Relaxed structures from a DFT study of the reaction Ga-O + NH3 → Ga-NH2 + H-O of one molecule with one Ga-O bond in amorphous Ga2O3

They can include metastable forms, forms that only their symmetry keeps from distorting, and reference structures, such as a clean host or a free molecule. Many lattices were held, and may come from another functional. Learned potentials proposed many of the starting structures, and made any amorphous part.

A cell of the film with the gas or its products, at a minimum along the reaction's path (42 Ga, 3 H, 1 N and 63 O atoms), relaxed in r2SCAN+rVV10:
109
Lattice="11.1142 0.0982 0.0598 0.1027 10.4354 0.2634 0.0527 0.2653 10.5203" pbc="T T T"
O 6.886 5 0.174
Ga 0.086 5.424 0.184
O 10.187 9.048 0.33
O 9.433 6.2 0.493
Ga 3.68 9.867 0.877
O 5.483 9.641 1.012
Ga 10.465 0.366 1.158
O 0.437 1.889 1.207
O 7.445 7.991 1.214
Ga 9.283 7.812 1.336
O 8.266 2.206 1.448
Ga 2.619 4.699 1.423
Ga 6.668 6.236 1.482
O 4.965 6.894 1.726
O 1.018 9.693 1.697
O 0.945 5.501 1.857
H 9.485 3.336 1.969
O 3.175 3.018 2.092
O 3.219 0.154 2.248
Ga 1.982 1.657 2.155
H 9.746 4.959 2.351
Ga 6.466 8.964 2.606
N 9.619 4.021 2.736
O 9.391 10.279 2.764
Ga 7.964 1.11 2.859
O 10.178 7.49 2.927
O 6.274 0.338 2.996
O 2.208 7.783 2.998
O 3.431 5.245 3.063
O 7.349 5.748 3.078
H 10.442 3.77 3.287
Ga 0.739 6.686 3.333
Ga 3.887 7.044 3.42
Ga 1.689 9.568 3.534
Ga 4.198 3.618 3.648
O 6.03 3.461 3.653
Ga 7.892 4.006 3.717
O 4.974 8.571 3.695
O 1.333 1.049 3.759
O 7.725 8.412 3.901
Ga 4.597 10.424 3.932
Ga 9.572 8.873 4.182
O 8.033 2.155 4.394
O 4.199 1.736 4.456
Ga 7.653 6.727 4.721
O 0.359 8.85 4.651
O 0.645 5.603 4.882
Ga 6.173 2.124 4.996
O 3.084 9.808 5.072
O 8.466 4.999 5.203
O 3.262 6.714 5.237
Ga 2.432 1.323 5.329
O 4.114 4.232 5.495
O 1.752 3.166 5.627
O 9.277 7.351 5.636
O 9.418 10.132 5.573
Ga 2.392 5.028 5.686
O 6.169 0.438 5.826
Ga 10.118 5.533 5.919
O 6.262 6.529 5.931
Ga 3.147 8.268 6.148
Ga 5.579 4.857 6.401
Ga 11.16 9.7 6.424
O 0.785 0.8 6.456
O 6.585 3.252 6.487
Ga 0.378 2.613 6.72
O 9.991 3.688 6.716
Ga 7.995 10.355 6.677
O 3.328 0.904 7.054
O 1.565 8.429 7.089
Ga 8.313 3.004 7.199
O 4.639 8.492 7.197
Ga 4.968 10.284 7.291
O 8.692 1.209 7.506
Ga 9.073 7.657 7.513
O 2.199 5.494 7.575
O 10.528 6.317 7.6
O 7.462 8.809 7.578
Ga 6.207 7.287 7.766
Ga 1.021 6.93 7.974
O 10.139 9.126 7.955
O 5.42 5.528 8.136
O 7.985 6.431 8.349
Ga 1.997 0.846 8.357
O 1.189 2.567 8.423
O 5.515 0.317 8.652
O 4.242 3.394 8.704
O 7.853 3.586 8.945
Ga 2.864 4.543 9.012
Ga 9.788 10.449 9.24
O 0.853 10.217 9.332
Ga 4.695 1.768 9.427
Ga 5.918 4.264 9.458
O 5.774 7.88 9.558
Ga 8.593 5.323 9.696
O 0.948 7.135 9.818
O 10.245 4.439 9.922
O 3.09 1.066 9.989
O 9.944 1.589 10.015
Ga 0.216 2.862 10.004
Ga 6.57 9.502 10.033
O 8.033 10.592 10.126
Ga 7.872 2.041 10.258
O 6.015 2.569 10.386
O 1.617 4.266 10.38
O 3.719 5.591 10.418
Ga 4.309 7.328 10.533
O 3.014 8.643 10.616
Ga 1.089 8.884 10.588

A cell of the film with the gas or its products, at a minimum along the reaction's path (42 Ga, 3 H, 1 N and 63 O atoms), relaxed in r2SCAN+rVV10:
109
Lattice="11.1142 0.0982 0.0598 0.1027 10.4354 0.2634 0.0527 0.2653 10.5203" pbc="T T T"
O 6.908 4.954 0.224
Ga 0.081 5.417 0.21
O 10.208 9.056 0.318
O 9.429 6.159 0.533
Ga 3.667 9.894 0.836
O 5.471 9.593 0.904
Ga 10.54 0.337 1.098
O 0.454 1.892 1.173
O 7.478 7.938 1.239
Ga 9.312 7.793 1.295
O 8.231 2.366 1.433
Ga 2.626 4.738 1.425
H 9.112 2.778 1.466
Ga 6.74 6.176 1.564
O 5.042 6.878 1.75
O 1.076 9.688 1.651
O 0.948 5.522 1.87
Ga 2.008 1.683 2.143
O 3.184 3.051 2.077
O 3.258 0.18 2.22
Ga 6.477 9.025 2.481
O 9.438 10.452 2.742
O 6.274 0.417 2.799
Ga 7.944 1.174 2.92
O 10.241 7.577 2.882
O 3.465 5.273 3.045
O 2.274 7.816 2.961
H 9.872 5.083 3.069
O 7.327 5.789 3.268
Ga 0.802 6.735 3.339
Ga 3.944 7.069 3.416
Ga 1.752 9.583 3.509
O 6.049 3.376 3.634
Ga 4.226 3.651 3.632
O 5.05 8.609 3.646
O 1.347 1.052 3.73
H 10.337 3.687 3.809
O 7.762 8.594 3.843
N 9.686 4.474 3.869
Ga 4.651 10.437 3.922
Ga 7.796 4.056 4.03
Ga 9.63 8.974 4.061
O 4.178 1.741 4.42
O 7.978 2.094 4.51
O 0.384 8.875 4.608
Ga 7.438 7.007 4.718
O 0.807 5.721 4.912
Ga 6.05 2.079 5.08
O 3.117 9.811 5.053
O 3.328 6.761 5.207
Ga 2.438 1.337 5.306
O 4.22 4.285 5.457
O 9.132 7.062 5.525
O 6.101 0.253 5.633
O 1.805 3.187 5.617
O 9.424 10.036 5.58
Ga 2.501 5.068 5.682
Ga 10.166 5.418 5.688
O 7.693 4.59 5.837
O 6.115 6.682 5.907
Ga 3.146 8.272 6.152
O 0.787 0.81 6.427
Ga 5.8 4.779 6.359
Ga 11.18 9.688 6.412
O 9.983 3.676 6.569
Ga 7.963 10.363 6.629
Ga 0.387 2.646 6.672
O 6.228 2.834 6.763
O 3.338 0.927 7.027
Ga 8.181 3.069 7.028
O 1.548 8.43 7.065
Ga 4.952 10.264 7.222
O 4.559 8.492 7.294
O 10.536 6.275 7.439
Ga 9.082 7.573 7.412
O 8.641 1.231 7.466
O 7.478 8.778 7.487
O 2.25 5.534 7.565
Ga 6.19 7.279 7.748
Ga 0.981 6.905 7.914
O 10.143 9.062 7.924
O 5.527 5.475 8.089
Ga 1.992 0.855 8.313
O 1.162 2.563 8.389
O 8.004 6.492 8.415
O 5.581 0.319 8.541
O 4.245 3.447 8.838
O 7.89 3.615 8.872
Ga 2.901 4.638 9.031
Ga 9.804 10.414 9.19
Ga 4.745 1.762 9.311
O 0.836 10.237 9.315
Ga 5.976 4.234 9.434
O 5.815 7.858 9.539
Ga 8.595 5.324 9.69
O 0.897 7.123 9.771
O 3.133 1.058 9.901
Ga 6.576 9.503 9.921
O 9.917 1.597 10.01
Ga 0.254 2.883 9.976
O 10.225 4.411 9.98
Ga 7.931 2.026 10.068
O 8.061 10.55 10.111
O 6.108 2.487 10.31
O 1.618 4.298 10.362
O 3.701 5.67 10.438
Ga 1.116 8.859 10.534
Ga 4.375 7.367 10.568
O 3.029 8.64 10.596

A cell of the film after the reaction (42 Ga, 3 H, 1 N and 63 O atoms), relaxed in r2SCAN+rVV10:
109
Lattice="11.1142 0.0982 0.0598 0.1027 10.4354 0.2634 0.0527 0.2653 10.5203" pbc="T T T"
Ga 0.091 5.424 0.179
O 9.433 6.144 0.515
O 10.279 9.007 0.473
O 5.554 9.683 0.913
Ga 3.739 9.915 0.906
Ga 10.505 0.413 1.195
O 0.435 1.922 1.176
O 7.484 7.976 1.189
H 7.426 2.922 1.449
Ga 2.605 4.75 1.41
Ga 9.299 7.731 1.363
Ga 6.74 6.197 1.453
O 5.064 6.917 1.727
O 1.079 9.779 1.724
O 0.936 5.548 1.852
Ga 1.991 1.681 2.148
O 8.155 2.813 2.09
O 3.152 3.067 2.078
O 3.285 0.22 2.262
Ga 6.497 9.053 2.509
O 9.388 10.506 2.796
O 6.29 0.429 2.89
O 10.252 7.584 2.926
H 9.964 5.037 3.048
O 3.461 5.315 3.004
O 2.264 7.852 2.962
Ga 7.943 1.222 3.087
O 7.384 5.783 3.121
Ga 0.817 6.74 3.325
Ga 3.944 7.096 3.409
O 5.988 3.393 3.648
Ga 4.179 3.68 3.614
O 5.025 8.643 3.619
Ga 1.752 9.612 3.56
O 1.332 1.083 3.753
Ga 7.834 4.009 3.763
O 7.767 8.533 3.819
H 10.377 3.693 3.857
N 9.747 4.499 3.89
Ga 4.663 10.463 3.991
Ga 9.603 8.964 4.119
O 4.119 1.778 4.447
O 0.358 8.916 4.633
O 7.91 2.104 4.731
Ga 7.48 6.887 4.668
O 0.846 5.763 4.908
Ga 5.952 2.159 5.127
O 3.102 9.832 5.08
O 3.333 6.789 5.205
Ga 2.406 1.379 5.338
O 4.163 4.32 5.426
O 9.162 7.105 5.487
O 7.632 4.713 5.597
Ga 10.208 5.46 5.638
O 9.392 10.087 5.617
O 6.008 0.315 5.669
O 1.78 3.213 5.671
Ga 2.482 5.099 5.707
O 6.085 6.762 5.829
Ga 5.756 4.887 6.247
Ga 3.147 8.288 6.163
Ga 11.185 9.713 6.423
O 0.751 0.833 6.466
O 9.982 3.725 6.517
Ga 7.899 10.43 6.623
Ga 0.361 2.673 6.717
O 6.159 3.007 6.75
Ga 8.136 3.221 6.731
O 3.305 0.946 7.067
O 1.555 8.445 7.078
O 4.543 8.515 7.325
Ga 4.914 10.293 7.287
O 8.401 1.425 7.444
O 10.541 6.321 7.408
Ga 9.066 7.61 7.365
O 7.465 8.795 7.392
O 2.25 5.534 7.596
Ga 6.173 7.324 7.699
Ga 0.982 6.927 7.941
O 10.167 9.059 7.915
O 5.489 5.527 8.012
Ga 2.008 0.869 8.386
O 1.139 2.542 8.43
O 7.994 6.566 8.407
O 5.617 0.319 8.581
O 7.932 3.753 8.634
O 4.334 3.454 9.012
Ga 2.941 4.636 9.051
Ga 7.999 1.834 9.29
Ga 6.1 4.237 9.254
O 0.897 10.184 9.396
Ga 10.013 10.186 9.363
Ga 4.847 1.753 9.451
O 5.807 7.847 9.53
Ga 8.632 5.338 9.613
O 10.282 4.477 9.812
O 0.916 7.163 9.8
Ga 6.627 9.437 9.946
O 8.178 10.364 9.886
O 3.192 1.07 9.954
O 9.877 1.567 9.987
Ga 0.199 2.896 9.993
O 6.422 2.426 10.164
O 1.626 4.289 10.365
O 3.651 5.718 10.438
Ga 4.369 7.372 10.558
O 6.982 5.182 10.676
O 3.07 8.678 10.674
Ga 1.184 8.85 10.688

A cell of the film with the gas or its products, at a minimum along the reaction's path (42 Ga, 3 H, 1 N and 63 O atoms), relaxed in r2SCAN+rVV10:
109
Lattice="10.7767 0.0736 0.2596 0.0737 10.7479 0.222 0.2595 0.2242 10.6648" pbc="T T T"
Ga 5.147 0.122 0.229
Ga 3.019 7.775 0.255
O 7.663 2.357 0.411
O 8.567 5.713 0.425
Ga 7.248 6.993 0.51
O 5.537 6.398 0.814
O 2.029 2.962 0.888
O 10.239 9.234 0.927
Ga 10.147 5.438 1.448
Ga 8.321 9.895 1.391
O 5.248 3.553 1.594
O 6.501 10.365 1.739
Ga 8.749 2.378 1.878
O 10.103 3.649 1.862
O 2.325 8.107 1.903
O 7.882 8.074 1.909
Ga 0.479 8.355 1.932
O 4.159 0.596 1.972
O 9.008 0.558 2.193
Ga 5.258 5.275 2.236
Ga 1.021 3.051 2.392
O 10.682 6.732 2.595
Ga 4.412 2.284 2.693
O 5.123 8.207 3.038
O 3.776 5.725 3.165
Ga 5.178 10.062 3.15
O 0.532 1.527 3.315
O 7.975 3.047 3.426
O 6.613 5.755 3.425
Ga 6.88 7.622 3.416
O 0.998 4.538 3.494
Ga 3.332 7.582 3.461
O 2.903 2.805 3.65
O 10.885 9.398 3.677
Ga 9.977 0.277 3.788
O 5.545 2.223 4.235
Ga 2.703 4.613 4.19
Ga 7.859 4.663 4.326
O 2.873 9.193 4.317
O 8.974 6.064 4.482
Ga 10.893 6.197 4.471
O 1.917 6.784 4.579
O 7.662 8.5 4.815
O 8.468 0.541 4.905
Ga 1.604 1.466 4.88
Ga 7.379 2.068 5
Ga 1.07 8.922 5.022
O 5.405 10.225 4.985
O 3.057 0.583 5.516
O 0.421 10.695 5.512
Ga 4.738 1.272 5.614
H 0.482 4.149 5.718
O 10.489 7.758 5.776
O 7.829 3.674 5.912
Ga 8.725 7.398 5.891
O 4.338 7.478 5.923
O 0.912 2.669 6.027
O 3.032 4.829 5.993
Ga 3.772 9.412 6.006
Ga 7.187 9.993 5.994
N 10.83 5.156 6.209
O 6.494 0.987 6.441
H 9.843 5.046 6.43
Ga 2.693 6.707 6.351
H 0.532 5.541 6.735
O 2 8.595 6.696
O 5.722 5.025 6.924
Ga 5.847 6.936 7.001
O 7.766 6.407 7.109
O 6.373 8.754 7.117
O 4.455 2.288 7.206
Ga 4.175 4.078 7.222
O 8.712 9.709 7.225
Ga 10.093 10.927 7.193
Ga 7.436 4.464 7.683
Ga 10.801 3.195 7.807
O 4.197 10.019 7.802
O 9.674 1.719 7.887
O 1.72 6.36 7.924
Ga 5.835 1.526 8.237
Ga 0.966 8.121 8.229
O 9.363 4.403 8.417
O 7.253 2.685 8.58
O 10.918 9.987 8.64
O 1.361 3.55 8.747
O 4.971 7.305 8.681
O 9.971 7.598 8.838
Ga 5.718 9.057 8.837
O 3.837 4.56 8.945
Ga 8.813 9.107 8.968
Ga 3.071 10.17 9.195
Ga 2.161 5.241 9.422
Ga 9.769 5.867 9.442
O 6.334 10.735 9.383
Ga 8.712 1.822 9.526
O 6.582 4.923 9.578
O 7.357 8.289 9.725
O 2.058 8.661 9.66
O 1.927 0.631 9.771
Ga 4.973 5.854 9.8
O 5.099 2.014 10.086
Ga 1.469 2.398 10.177
O 0.543 5.689 10.246
O 8.842 10.654 10.19
Ga 10.962 10.752 10.36
O 10.456 1.827 10.495
Ga 6.324 3.346 10.512
O 4.396 9.515 10.516
O 3.307 6.209 10.69

A cell of the film with the gas or its products, at a minimum along the reaction's path (42 Ga, 3 H, 1 N and 63 O atoms), relaxed in r2SCAN+rVV10:
109
Lattice="10.7767 0.0736 0.2596 0.0737 10.7479 0.222 0.2595 0.2242 10.6648" pbc="T T T"
Ga 5.121 0.137 0.238
O 7.625 2.362 0.434
O 8.515 5.799 0.401
Ga 7.195 7.064 0.525
O 5.48 6.481 0.838
O 1.99 3.046 0.933
O 10.251 9.227 0.863
Ga 10.097 5.426 1.335
Ga 8.338 9.908 1.364
O 5.231 3.562 1.603
O 6.513 10.39 1.724
Ga 0.516 8.36 1.833
Ga 8.771 2.359 1.858
O 10.084 3.691 1.907
O 2.353 8.096 1.862
O 7.891 8.108 1.93
O 4.162 0.6 2.001
O 9.08 0.542 2.142
Ga 5.306 5.286 2.217
Ga 0.998 3.073 2.443
O 10.729 6.702 2.472
Ga 4.383 2.301 2.699
O 5.147 8.235 3.051
O 3.82 5.724 3.151
Ga 5.236 10.1 3.169
O 0.475 1.551 3.356
O 7.957 3.016 3.397
O 6.684 5.774 3.398
Ga 3.362 7.581 3.41
Ga 6.886 7.655 3.433
O 2.858 2.834 3.648
O 10.831 9.277 3.627
O 0.937 4.488 3.692
Ga 9.957 0.203 3.784
Ga 0.156 6.199 4.016
O 5.514 2.239 4.235
Ga 2.738 4.651 4.192
Ga 7.864 4.617 4.298
O 2.855 9.141 4.288
O 1.964 6.704 4.539
O 9.108 5.891 4.573
O 8.342 0.495 4.734
Ga 1.59 1.362 4.864
O 7.717 8.427 4.865
Ga 7.358 2.059 4.983
Ga 1.062 8.862 4.978
O 5.451 10.195 5.006
O 3.104 0.538 5.398
H 0.541 4.296 5.425
O 0.357 10.56 5.39
Ga 4.759 1.249 5.613
O 10.571 7.56 5.739
O 7.795 3.666 5.902
Ga 8.777 7.294 5.879
O 3.017 4.808 6.007
O 4.366 7.491 5.953
Ga 3.777 9.408 5.969
Ga 7.309 10.028 6.035
H 9.862 4.917 6.246
O 0.819 1.953 6.4
Ga 2.705 6.713 6.355
O 6.499 1.011 6.452
N 10.82 4.698 6.517
O 2.002 8.586 6.648
H 0.501 5.431 6.704
O 5.738 5.063 6.943
Ga 10.328 0.451 7.041
Ga 5.889 6.986 7.031
O 7.785 6.424 7.134
O 4.412 2.282 7.186
Ga 4.208 4.085 7.211
O 6.489 8.803 7.187
O 8.882 9.956 7.226
Ga 7.43 4.471 7.714
Ga 10.753 3.273 7.812
O 4.169 10.042 7.791
O 9.515 1.868 7.931
O 1.658 6.392 7.873
Ga 5.789 1.54 8.236
Ga 0.967 8.199 8.209
O 0.435 10.112 8.363
O 9.21 4.488 8.546
O 7.137 2.744 8.632
O 4.967 7.339 8.685
O 1.328 3.575 8.775
O 9.943 7.771 8.788
O 3.794 4.597 8.901
Ga 5.669 9.109 8.855
Ga 8.692 9.229 8.884
Ga 3 10.229 9.165
Ga 2.103 5.275 9.367
Ga 9.669 6.029 9.38
O 6.347 10.775 9.387
Ga 8.664 1.875 9.549
O 6.52 4.965 9.646
O 2.089 8.657 9.638
O 7.33 8.352 9.739
Ga 4.922 5.866 9.792
O 1.98 0.659 9.94
O 5.029 2.018 10.105
Ga 1.47 2.441 10.211
O 0.476 5.78 10.154
O 8.876 10.689 10.167
Ga 10.972 10.817 10.375
O 10.452 1.876 10.532
Ga 6.279 3.348 10.501
O 4.399 9.544 10.487
O 3.262 6.211 10.664
Ga 3.319 8.008 10.874

A cell of the film after the reaction (42 Ga, 3 H, 1 N and 63 O atoms), relaxed in r2SCAN+rVV10:
109
Lattice="10.7767 0.0736 0.2596 0.0737 10.7479 0.222 0.2595 0.2242 10.6648" pbc="T T T"
Ga 5.14 0.116 0.23
Ga 2.987 7.802 0.272
O 7.708 2.417 0.383
O 8.552 5.752 0.497
Ga 7.243 7.04 0.532
O 1.965 3.105 0.738
O 5.539 6.42 0.832
O 10.239 9.254 0.948
Ga 8.319 9.94 1.357
Ga 10.138 5.438 1.481
O 5.284 3.561 1.615
O 6.495 10.374 1.738
Ga 8.733 2.41 1.883
O 10.1 3.658 1.924
O 2.288 8.113 1.923
O 7.881 8.115 1.93
O 4.156 0.596 1.99
Ga 0.425 8.305 1.969
O 8.986 0.588 2.182
Ga 5.273 5.291 2.248
Ga 1.057 3.035 2.309
Ga 4.474 2.277 2.699
O 10.769 6.645 2.668
O 0.616 1.418 3.143
O 3.754 5.699 3.143
O 5.094 8.201 3.056
Ga 5.183 10.057 3.152
O 7.942 3.063 3.432
Ga 6.866 7.645 3.422
O 6.601 5.779 3.466
Ga 3.289 7.551 3.463
O 2.911 2.791 3.562
O 0.95 4.367 3.66
O 10.806 9.346 3.712
Ga 9.966 0.266 3.752
Ga 2.719 4.595 4.215
O 5.537 2.219 4.27
O 2.814 9.146 4.339
Ga 7.845 4.669 4.358
O 8.992 6.046 4.493
Ga 10.891 6.048 4.62
O 1.923 6.659 4.616
Ga 1.698 1.321 4.673
O 7.686 8.518 4.808
O 8.484 0.566 4.893
Ga 7.381 2.076 5.016
H 0.717 3.358 5.044
O 5.4 10.206 4.989
Ga 1.018 8.902 5.053
O 3.069 0.557 5.535
O 0.432 10.71 5.488
Ga 4.755 1.239 5.647
O 0.918 2.654 5.709
O 10.502 7.702 5.831
O 7.815 3.674 5.932
Ga 8.721 7.397 5.875
O 4.329 7.451 5.94
O 3.044 4.771 6.024
Ga 3.759 9.366 6.012
Ga 7.218 9.997 6.004
O 6.507 0.972 6.447
Ga 2.693 6.661 6.386
N 10.683 5.127 6.484
H 9.704 5.358 6.649
O 1.985 8.583 6.699
H 0.412 5.694 6.85
Ga 10.053 0.259 6.977
O 5.711 5.012 6.958
Ga 5.85 6.923 7.01
O 7.759 6.403 7.087
O 6.399 8.743 7.11
O 4.46 2.256 7.238
O 8.736 9.785 7.237
Ga 4.175 4.049 7.277
Ga 10.801 3.491 7.532
Ga 7.417 4.464 7.723
O 9.83 1.878 7.8
O 4.199 9.99 7.798
O 1.771 6.395 7.982
Ga 0.967 8.133 8.248
Ga 5.861 1.513 8.255
O 7.266 2.667 8.556
O 1.359 3.582 8.576
O 9.221 4.372 8.603
O 10.919 10.021 8.64
O 4.996 7.304 8.694
Ga 5.734 9.049 8.827
O 9.972 7.614 8.869
O 3.825 4.546 8.991
Ga 8.848 9.166 8.98
Ga 3.078 10.184 9.193
O 6.321 10.717 9.392
Ga 8.839 2.021 9.455
Ga 2.141 5.229 9.454
Ga 9.713 5.885 9.491
O 6.55 4.919 9.598
O 1.938 0.671 9.736
O 7.389 8.321 9.733
O 2.038 8.701 9.68
Ga 4.953 5.861 9.827
Ga 1.457 2.455 10.023
O 5.12 2.016 10.106
O 8.876 10.736 10.166
O 0.51 5.658 10.257
Ga 10.966 10.785 10.374
O 10.482 1.873 10.498
Ga 6.338 3.347 10.531
O 4.377 9.529 10.534
O 3.294 6.239 10.701

A cell of the film with the gas or its products, at a minimum along the reaction's path (42 Ga, 3 H, 1 N and 63 O atoms), relaxed in r2SCAN+rVV10:
109
Lattice="10.8116 -0.0692 -0.0352 -0.0692 10.5861 -0.1108 -0.0352 -0.1108 10.7491" pbc="T T T"
Ga 1.808 10.319 -0.087
H 5.112 4.245 -0.021
Ga 1.092 3.136 0.111
O 6.237 0.858 0.219
H 3.515 4.405 0.202
O 4.131 7.226 0.178
Ga 9.866 0.431 0.288
Ga 7.076 2.579 0.294
O 10.665 9.273 0.298
H 4.515 5.674 0.512
N 4.425 4.664 0.614
Ga 2.36 6.688 0.615
O 1.488 5.06 0.8
O 8.64 1.745 0.946
Ga 7.981 5.57 0.962
O 7.948 9.71 1.042
O 7.05 7.141 1.252
O 4.11 2.158 1.399
Ga 4.921 0.453 1.519
Ga 5.271 7.617 1.602
O 1.946 9.738 1.634
O 6.603 3.607 1.832
O 0.639 3.014 2.015
O 4.765 9.274 2.171
O 10.147 0.25 2.299
Ga 4.69 3.715 2.32
Ga 8.134 8.33 2.284
Ga 0.221 9.275 2.316
O 2.53 7.21 2.382
Ga 8.049 0.602 2.5
O 9.883 7.689 2.472
Ga 1.411 4.593 2.594
O 8.752 5.027 2.554
O 6.228 0.948 2.912
Ga 10.488 1.878 3.08
O 3.154 4.505 3.101
O 5.197 6.409 3.062
Ga 2.977 9.107 3.083
Ga 7.674 3.624 3.368
O 8.11 9.707 3.625
O 8.718 2.127 3.658
Ga 9.584 6.265 3.733
O 3.638 0.352 3.792
Ga 3.453 6.297 3.779
O 0.465 5.405 3.93
O 1.153 9.134 3.92
O 7.734 7.184 4.024
O 5.581 3.976 4.115
Ga 5.405 0.323 4.418
Ga 6.345 5.9 4.52
O 0.573 1.453 4.641
O 3.504 8.088 4.589
Ga 2.402 1.168 4.904
O 7.85 4.683 4.974
Ga 7.52 8.772 5.062
O 5.826 9.462 5.32
O 2.871 5.698 5.444
O 2.991 2.731 5.524
Ga 4.736 3.133 5.562
O 10.049 6.604 5.555
O 5.78 1.604 5.731
Ga 1.01 5.932 5.714
Ga 1.123 9.081 5.716
O 5.64 6.634 6.022
Ga 4.648 8.17 6.003
O 2.428 10.378 6.08
Ga 10.306 1.194 6.154
O 10.082 3.096 6.418
O 10.481 9.893 6.352
Ga 8.52 3.98 6.506
O 8.559 0.684 6.678
O 1.425 7.585 6.727
O 8.021 8.419 6.764
Ga 9.164 7.008 7.106
Ga 6.91 1.318 7.185
O 4.704 4.056 7.18
Ga 3.238 5.128 7.158
O 1.364 4.873 7.284
O 0.83 1.57 7.594
O 7.284 3.124 7.573
Ga 9.126 9.738 7.646
Ga 0.608 3.34 7.842
O 8.93 5.312 7.761
O 4.109 8.604 7.763
Ga 2.27 0.512 7.87
O 3.935 1.084 8.33
O 6.47 0.041 8.366
Ga 2.259 7.843 8.36
O 9.885 8.057 8.407
Ga 6.028 4.182 8.497
O 3.43 6.325 8.518
Ga 4.717 10.078 8.831
O 1.781 9.633 8.853
O 6.289 5.853 9.09
Ga 5.032 7.132 9.193
O 8.886 -0.144 9.451
O 10.625 3.517 9.466
Ga 9.307 4.751 9.48
O 5.622 2.877 9.749
O 2.522 3.037 9.75
O 5.776 8.738 9.823
O 1.369 7.26 9.955
Ga 3.973 1.968 10.1
Ga 10.387 7.649 10.103
Ga 7.144 9.979 10.064
O 7.885 4.102 10.429
O 3.74 0.023 10.619
O 9.398 6.194 10.625
O 0.706 1.131 10.677

A cell of the film with the gas or its products, at a minimum along the reaction's path (42 Ga, 3 H, 1 N and 63 O atoms), relaxed in r2SCAN+rVV10:
109
Lattice="10.8116 -0.0692 -0.0352 -0.0692 10.5861 -0.1108 -0.0352 -0.1108 10.7491" pbc="T T T"
Ga 1.81 10.253 -0.039
Ga 1.055 3.073 0.104
O 4.004 7.346 0.119
O 6.231 0.86 0.218
Ga 9.87 0.371 0.309
Ga 7.046 2.584 0.272
O -0.038 9.256 0.329
N 4.387 4.847 0.508
H 5.135 5.534 0.451
O 1.414 4.938 0.677
O 8.63 1.737 0.915
Ga 7.953 5.559 0.958
O 8.003 9.71 1.023
O 7.028 7.146 1.233
O 4.082 2.22 1.343
Ga 4.892 0.503 1.516
H 2.781 7.301 1.519
Ga 5.228 7.666 1.502
O 1.95 9.874 1.735
O 6.58 3.649 1.789
O 0.655 2.991 2.044
Ga 4.643 3.828 2.185
O 4.75 9.309 2.177
O 10.147 0.223 2.297
Ga 8.113 8.323 2.281
Ga 0.24 9.244 2.332
O 2.48 7.307 2.447
Ga 8.043 0.61 2.475
Ga 1.409 4.635 2.498
O 9.864 7.695 2.482
O 8.729 5.022 2.554
O 6.219 0.977 2.894
O 5.186 6.477 3.022
Ga 10.507 1.851 3.097
O 3.141 4.58 3.053
Ga 2.983 9.192 3.15
Ga 7.646 3.611 3.351
O 8.716 2.118 3.632
O 8.035 9.704 3.615
Ga 9.592 6.255 3.719
Ga 3.48 6.333 3.789
O 3.663 0.396 3.861
O 0.5 5.443 3.87
O 7.745 7.17 4.024
O 1.14 9.114 3.951
O 5.574 4.02 4.052
Ga 5.454 0.311 4.416
Ga 6.346 5.899 4.48
O 3.493 8.111 4.631
O 0.588 1.416 4.666
Ga 2.421 1.197 4.986
O 7.832 4.644 4.979
Ga 7.524 8.75 5.08
O 5.833 9.464 5.367
Ga 4.808 3.138 5.511
O 2.904 5.697 5.453
O 3.042 2.769 5.567
O 10.065 6.544 5.555
O 5.847 1.613 5.705
Ga 1.029 5.894 5.687
Ga 1.143 9.043 5.735
O 5.661 6.634 5.992
Ga 4.66 8.151 6.023
O 2.444 10.348 6.114
Ga 10.294 1.135 6.161
O 10.067 3.037 6.409
O 10.505 9.841 6.391
Ga 8.517 3.945 6.504
O 8.556 0.605 6.683
O 1.452 7.535 6.724
O 8.057 8.368 6.77
O 4.796 4.051 7.137
Ga 3.232 4.962 7.114
Ga 9.21 6.964 7.123
Ga 6.923 1.282 7.194
O 1.361 4.792 7.236
O 0.822 1.519 7.592
O 7.319 3.08 7.616
Ga 9.152 9.67 7.68
Ga 0.577 3.286 7.846
O 8.949 5.269 7.764
Ga 2.226 0.435 7.917
O 4.135 8.448 7.854
O 3.896 1.03 8.341
O 6.444 0.009 8.373
Ga 2.235 7.753 8.375
Ga 6.073 4.186 8.513
O 9.907 7.997 8.456
O 3.419 6.08 8.614
O 1.805 9.542 8.898
Ga 4.7 10.057 8.897
O 6.298 5.89 9.053
Ga 5.043 7.161 9.203
O 8.837 10.419 9.345
O 10.564 3.424 9.451
Ga 9.303 4.71 9.49
O 5.569 2.879 9.728
O 2.468 3.086 9.657
O 1.409 6.956 9.838
O 5.789 8.75 9.898
Ga 3.909 1.997 10.063
Ga 10.516 7.513 10.129
Ga 7.159 9.992 10.066
O 7.828 4.108 10.388
Ga 2.768 5.644 10.473
O 3.72 0.038 10.64
H 4.717 4.042 10.596
O 9.407 6.139 10.65
O 0.714 1.079 10.666
